DFT results

At the HLE17 level, In2ZrCl6 (R-3) (on the lattice of In2ZrBr6) (remark: doubtful) shows an average electron effective mass of 3.70 mₑ.